| Crystal | Functional | Remark | Thermochemical reaction threshold ΔE(0 K) [eV] |
|---|---|---|---|
| Cl atom elimination from B(GeH₃)Cl₂ upon gas-phase electron capture to leave the B(GeH₃)Cl⁻ anion | r²SCAN-D4//ωB97X-D3(BJ) | not checked against measurements; a ground state's spin is unsure | 4.08 |